Q: What does optB88-vdW give for the (010) surface of AgZnInSe3 (space group Cm) (6.2 Å film)?
A: The electron affinity is 4.55 eV.

Task: estimate the optB88-vdW result for a Ge atom occupying a Si lattice site (Ge$_{Si}$) (site 1 of 2) in TaSiC$_2$ (space group No. 8) (sublattice concentration 1/12) (remark: doubtful: it includes the strain energy of another functional's geometry).
Answer: substitution energy 1.51 eV

Task: estimate the rVV10 result for the neutral Se vacancy (Vac$_{Se}$) (site 1 of 3) in Mo$_3$VSe$_3$Te$_5$ (space group No. 156) (relative to the pure elements, supercell of 36 atoms) (remark: doubtful: a reported test of magnetic order or of stability may not show what is said of it).
Answer: formation energy 1.33 eV

Q: What does HISS give for Sc$_2$ZrPd (space group No. 123)?
A: The calculated band gap is 0.00 eV.

Task: estimate the r2SCAN result for a Hg atom occupying an Al lattice site (Hg$_{Al}$) in Ca$_2$AlGeP (space group No. 11) (x_Hg = 25%).
Answer: calculated widest gap near the Fermi level 0.222 eV and calculated gap between filled and empty levels 0.000 eV

Q: What does HSE06 give for YSiO (space group No. 166)?
A: The calculated widest gap near the Fermi level is 1.161 eV and the calculated gap between filled and empty levels is 1.161 eV.

Task: estimate the HLE17 result for a (100) film of TaIr2Ga (about 8 Å thick ({110} on the underlying tetragonal axes), with In for the outermost Ga).
Answer: work function 5.05 eV

Task: estimate the r2SCAN+D4 result for a (11$\bar{2}$0) slab of Cd$_2$HgZn$_2$Se$_5$ (space group No. 160) (d$_{slab}$ = 8.3 Å).
Answer: calculated smallest direct gap 1.642 eV

Q: What does SevenNet-l3i5 (machine-learned potential) give for a Na atom occupying a Bi lattice site (Na$_{Bi}$) in α-Bi$_2$Se$_3$ (sublattice concentration 1/14) (remark: doubtful: it includes the strain energy of another functional's geometry)?
A: The substitution energy is -0.61 eV.

Task: estimate the HSE06 result for Ba$_2$Pd$_4$Sn$_3$Bi (space group No. 21).
Answer: density of states within about 0.4 eV of the Fermi level 0.407 states/eV per atom

Task: estimate the PET-MAD-S 1.6 (machine-learned potential) result for a Lu atom occupying a Ba lattice site (Lu$_{Ba}$) in BaLaSi$_2$ (space group No. 11) (sublattice concentration 1/8).
Answer: substitution energy 0.63 eV

Q: What does HSEsol give for a (110) slab of SnHgS$_2$ (space group No. 2) (d$_{slab}$ = 9.2 Å)?
A: The density of states within about 0.2 eV of the Fermi level is 0.134 states/eV per atom.

Q: What does r2SCAN+rVV10 give for HfMn$_4$Ga (space group No. 216)?
A: The density of states within about 0.4 eV of the Fermi level is 1.044 states/eV per atom, the spin polarisation near the Fermi level is 0.08 % and the largest spin moment on one atom is 2.221 μB.

Task: estimate the PBEsol result for a N atom occupying a P lattice site (N$_{P}$) in a sheet of P$_2$WO$_8$ (sublattice concentration 1/6) (remark: doubtful: the cell isn't fully relaxed).
Answer: electron affinity 7.94 eV

Q: What does MACE-MPA-0 (machine-learned potential) give for Sr$_2$Mg$_2$Zn$_3$AuGa$_4$ (space group No. 8)?
A: The transverse speed of sound in a polycrystal is 2.156 km/s and the elastic Debye temperature is 256.9 K.

Task: estimate the r2SCAN result for a neutral O vacancy (4-fold site) in SrNbO3 (space group I4/mcm) (40-atom cell).
Answer: density of states within about 0.4 eV of the Fermi level 0.282 states/eV per atom

Q: What does HSE06 give for a (001) slab of CaIn$_2$Ir$_4$Sn$_4$ (space group No. 121) (d$_{slab}$ = 9.6 Å)?
A: The calculated band gap is 0.00 eV.

Q: What does mBEEF give for the (11-20) surface of MgInVCl6 (space group P312) (12.6 Å film)?
A: The ionization energy is 6.69 eV.

Task: estimate the HSE06 result for a W atom occupying a Sc lattice site (W$_{Sc}$) in ScZrN$_2$ (space group No. 123) (x_W = 25%).
Answer: density of states within about 0.4 eV of the Fermi level 0.226 states/eV per atom

Q: What does PBEsol give for a (010)-oriented slab of La$_6$AgIn$_5$ (roughly 8 Å in thickness, a {110} face of the cubic parent, outermost indium substituted with gallium)?
A: The mean distance to the nearest neighbour is 3.233 Å, the height between the outermost atoms is 5.255 Å and the distance from a replaced site to the nearest atom of the rest of the film is 3.192 Å.

Q: What does PBEsol give for a neutral C-on-N antisite defect (C$_{N}$) in Sc$_8$CN$_3$S$_3$ (space group No. 166) (periodic cell with 60 atoms)?
A: The density of states within about 0.4 eV of the Fermi level is 0.350 states/eV per atom.

Task: estimate the HSE06+D3 result for a two-dimensional structure of PtS$_2$ (space group No. 166) (3L).
Answer: mean distance to the nearest neighbour 2.369 Å, height between the outermost atoms 13.24 Å and mean spacing of the layers 5.399 Å

Q: What does HSE06 give for hexagonal La2O3 (space group P-3m1)?
A: The lattice constant a is 3.919 Å and the lattice constant c is 6.139 Å.
Experimentally, it has a = 3.93, c = 6.12 Å (hexagonal La2O3 type, X-ray diffraction).

Task: estimate the DD-RSH-CAM result for a Pb atom occupying a Hf lattice site (Pb$_{Hf}$) in HfGeO$_4$ (space group No. 15) (sublattice concentration 1/4).
Answer: calculated widest gap near the Fermi level 4.439 eV and calculated gap between filled and empty levels 4.439 eV

Task: estimate the HSE06 result for Si substituting for Al in MnCo2Al (space group P4/mmm) (1 in 8).
Answer: density of states within about 0.4 eV of the Fermi level 0.514 states/eV per atom, spin polarisation near the Fermi level -25.72 %, net spin moment of the cell 40.78 μB and largest spin moment on one atom 3.524 μB

Task: estimate the TM result for a (100) slab of In$_2$Al$_3$P$_2$As$_3$ (space group No. 5) (d$_{slab}$ = 18.2 Å) (remark: doubtful: it includes the strain energy of another functional's geometry).
Answer: surface energy 1.08 J/m2

Q: What does r2SCAN give for a S atom occupying an O lattice site (S$_{O}$) in Cs$_2$WO$_2$F$_4$ (space group No. 12) (sublattice concentration 1/8)?
A: The lattice constant a is 11.27 Å, the lattice constant b is 6.328 Å, the lattice constant c is 5.061 Å, the mean distance from the doped site to its nearest neighbour is 2.275 Å and the change in volume per atom is 4.723 %.

Task: estimate the r2SCAN result for a neutral Sn-on-Al antisite defect (Sn$_{Al}$) (4-fold site) in Ba$_3$Sr$_2$Al$_5$Sn (space group No. 187) (periodic cell with 33 atoms).
Answer: density of states within about 0.4 eV of the Fermi level 0.384 states/eV per atom

Q: What does MACE-MPA-0+D3(BJ) (machine-learned potential) give for the neutral O vacancy (V$_{O}$) (site 7 of 7) in MgZn$_6$O$_7$ (space group No. 8) (relative to the pure elements, supercell of 28 atoms)?
A: The formation energy is 5.41 eV.

Task: estimate the HSE06 result for the neutral Zn vacancy (V$_{Zn}$) (site 2 of 5) in CdZn$_5$S$_5$Se (space group No. 8) (periodic cell with 36 atoms) (remark: doubtful: the k-mesh, or the interpolation on it, may be too coarse).
Answer: calculated widest gap near the Fermi level 2.698 eV

Q: What does r2SCAN give for a (10$\bar{1}$0) slab of ThPtIn (space group No. 189) (d$_{slab}$ = 13.0 Å)?
A: The density of states within about 0.2 eV of the Fermi level is 0.643 states/eV per atom.

Q: What does HSE12s give for a (100) slab of MgTi$_2$Pt$_2$ (space group No. 127) (d$_{slab}$ = 7.5 Å)?
A: The density of states within about 0.2 eV of the Fermi level is 0.626 states/eV per atom.